Simulation summary

crystal  system  method  remark  ν_⊥(S) (lower of two modes perpendicular to the path, fixed host) [cm⁻¹]  upper transverse-mode frequency of sulfur in the rigid-lattice approximation [cm⁻¹]
transition state for diffusion of S into the Si-terminated hexagonal MoSi2(10-11) surface  1.4 S atoms per nm², between the lowest-energy surface and subsurface (depth ≤ 2.15 Å) sites  rev-vdW-DF2  the saddle leads to a state with a displaced host atom  254  417